Experiment gives TaN (P-62m) a density of 14.36 g/cm³ (hexagonal, theoretical (X-ray) density) and a cohesive energy of 7.8 eV per atom (hexagonal, atomization enthalpy at 298 K, thermochemical cycle). With DFT-r2SCAN, we obtain for ε-TaN (P-62m, #189) a ρ of 14.25 g/cm³, an energy relative to the most stable decomposition products of -108 meV per atom, a cohesive energy of the solid of 7.73 eV/atom and a D(E_F) of 0.08 per eV per atom.